{"formula": "NbVCo intermetallic", "sg": "#74", "xc": "r²SCAN", "elastic constant (C44) [GPa]": 99.7, "elastic constant (C55) [GPa]": 89.7, "elastic constant (C66) [GPa]": 64.9}